Calculated properties

[HSE06] Al7ScN8 [Cm], interstitial Co atom (Co(i)), ordered structure, atoms exchanged with the bulk elements (remark: a lower state may be missing; a hybrid suits this metal reservoir poorly; not checked against measurements): formation energy at the VBM for charge state -1 = 9.34 eV
[PBEsol + Boltzmann transport] Al3Cu2 [P-3m1] (remark: the same calculation in r2SCAN missed its lab check): phonon-limited electrical resistivity along a at 373 K = 8.83 micro-ohm cm, ρ_c(373 K), phonon-limited = 11.0 micro-ohm cm, orientationally averaged phonon-limited resistivity at 373 K = 9.45 micro-ohm cm